According to PBEsol, a (001)-oriented tetragonal Ti3CN2 surface (I4/mmm) (thickness t = 12.7 Å) has a theoretical energy band gap of 0.00 eV.
At the PBE level, the (110) surface of KInS2 (I-42d) (5.1 Å film) shows an ionization potential of 5.13 eV.
At the PBE level, a (001)-oriented monoclinic CoNiSi2 surface (P21) (thickness t = 13.3 Å) (remark: doubtful: it includes the strain energy of another functional's geometry) shows a surface energy per unit area of 1.14 J m-2.
At the PBEsol level, a neutral Sb-on-Mg antisite defect (Sb_Mg) (next to 2 Ag and 10 Mg) in hexagonal Mg14AgSb (P-6m2) (pure-element reservoirs, 32-atom supercell) shows an energy of formation of -0.44 eV.
According to SevenNet-l3i5 (machine-learned potential), a (11-20)-oriented hexagonal HfNbC2 surface (P-6m2) (thickness t = 8.0 Å) has a surface energy per unit area of 2.57 J m-2.
According to SevenNet-l3i5 (machine-learned potential), tetragonal Bi2O2Te (I4/mmm) has an average volume per atom of 20.8 A^3/atom.
At the rSCAN level, orthorhombic ordered W0.75Mo0.25Si2 (Cmmm) shows a density of states within about 0.4 eV of the Fermi energy of 0.097 states/eV per atom.
According to SevenNet-0 (machine-learned potential), rhombohedral Hf3ZrMo2N6 (R3) has a bulk modulus of 247 GPa.
At the PBEsol level, a (100)-oriented MnP-type WP surface (thickness t = 11.5 Å) shows a density of states within about 0.2 eV of the Fermi energy of 0.490 states/eV per atom.
At the WC level, a (11-20)-oriented trigonal CuInSSe surface (P3m1) (thickness t = 8.0 Å) (remark: doubtful: it includes the strain energy of another functional's geometry) shows a surface energy per unit area of 0.33 J m-2.
According to PBE, a (100)-oriented B27 TiSi surface (thickness t = 9.8 Å) has a mean NN distance of 2.462 angstrom, a slab thickness d between the centres of the outermost atoms of 8.154 angstrom and a shortest interatomic distance of 2.382 angstrom.
According to PBE, a (10-10)-oriented trigonal CoNi2Si6 surface (P-3m1) (thickness t = 9.9 Å) has a mean NN distance of 2.298 angstrom, a slab thickness d between the centres of the outermost atoms of 8.734 angstrom and a shortest interatomic distance of 2.243 angstrom.
At the HSE06@PBE level, PbSnO2 (P4/nmm) shows a theoretical lowest direct band-gap energy E_dir of 2.400 eV.
At the SevenNet-l3i5 (machine-learned potential) level, the (11-20) surface of KYF4 (R-3m) (8.1 Å film) shows a surface energy per unit area of 0.38 J m-2.
At the MS2 level, an isolated sheet of rhombohedral NiClI (R3m) (3-layer stack) shows a maximum local spin moment of 1.516 Bohr magnetons.
At the r2SCAN level, a (100)-oriented tetragonal WTiO4 surface (I-4m2) (thickness t = 5.8 Å) (remark: doubtful: it includes the strain energy of another functional's geometry) shows a surface energy per unit area of 1.44 J m-2.
According to HSE06@PBE, a (11-20)-oriented rhombohedral ordered Cd0.5Zn0.5Se surface (R3m) (thickness t = 8.4 Å) has a CBM depth below vacuum of 4.00 eV.
At the PBEsol level, a (100)-oriented α-WO3 surface (P4/ncc) (thickness t = 7.9 Å) shows a CBM depth below vacuum of 6.91 eV. Experimentally, WO3 (P21/c) has an electron affinity of 6.4 eV.
At the PBE+D3(BJ) level, Cl on the Se site (Cl_Se) (next to 3 W) in hexagonal TaWSe4 (P-6m2) ((0001)-oriented, in-plane biaxial strain of +0.5%, 1 of 16 sites doped) shows a density of states within about 0.4 eV of the Fermi energy of 0.382 states/eV per atom.
According to r2SCAN+rVV10, rhombohedral Fe2O3 (R-3c) has a magnetic moment per atom of 1.63 μB per atom. In the lab, it shows a saturation moment per atom of 0.002 μB (α (hematite), in a saturating field, along perpendicular to [111], weak ferromagnetic moment of canted antiferromagnet).
At the PBEsol level, a (100)-oriented orthorhombic TiNiGe2 surface (Pmn21) (thickness t = 3.9 Å) shows a surface energy per unit area of 1.27 J m-2.
According to PBE, a (100)-oriented orthorhombic ZrNiSi2 surface (Pmn21) (thickness t = 9.7 Å) has a density of states within about 0.2 eV of the Fermi energy of 0.428 states/eV per atom.
According to PBE, Cd on the Ga site (Cd_Ga) in tetragonal In2GaAlN4 (I-4) (1 out of 4) (remark: doubtful) has a net spin magnetization integrated over the cell of 0.333 Bohr magnetons and a maximum local spin moment of 0.060 Bohr magnetons.
According to HSE06, a (11-20)-oriented trigonal Ca2NH surface (P-3m1) (thickness t = 5.3 Å) has an ionization potential of 2.91 eV.
According to PBEsol, orthorhombic Al2In2AsSb3 (Amm2) has a crystallographic density D_x of 4.994 g/cm^3, a mean NN distance of 2.627 angstrom, a cell length a of 4.412 angstrom, a cell parameter along the b axis of 8.774 angstrom, a unit-cell edge length c of 12.43 angstrom and an average distance from Al to its 4 nearest neighbors of 2.632 angstrom.
According to PBE, a (001) slab of alabandite (MnS) (thickness t = 5.1 Å) (remark: not the ground state) has a surface energy per unit area of 0.27 J m-2.
According to r2SCAN, a (100)-oriented O'3-NaNiO2 surface (thickness t = 5.0 Å) has a mean NN distance of 1.923 angstrom, a slab thickness d between the centres of the outermost atoms of 4.856 angstrom and a shortest interatomic distance of 1.814 angstrom.
According to PBE, a (100)-oriented monoclinic Sc5InN6 surface (C2/m) (thickness t = 20.5 Å) has a CBM depth below vacuum of 3.56 eV.
According to PBEsol, orthorhombic CoNiGeSi (Pmc21) has a cell length a of 3.217 angstrom, a cell parameter along the b axis of 5.819 angstrom, a unit-cell edge length c of 5.233 angstrom, a crystallographic density D_x of 7.401 g/cm^3, a mean NN distance of 2.283 angstrom and a shortest interatomic distance of 2.270 angstrom.
At the r2SCAN level, a (110)-oriented orthorhombic BaZnF4 surface (Cmc21) (thickness t = 12.1 Å) (remark: doubtful: it includes the strain energy of another functional's geometry) shows a surface energy per unit area of 0.60 J m-2.
According to HSE06@PBE, monoclinic GaInO3 (Cm) has a theoretical energy band gap of 3.00 eV. Experimentally, GaInO3 (β-Ga2O3 type, C2/m) has a band gap of 3.3 eV (approximate).
According to rev-vdW-DF2, In on the Pt site (In_Pt) in sudovikovite (PtSe2) (1 out of 9) has a density of states within about 0.4 eV of the Fermi energy of 0.311 states/eV per atom.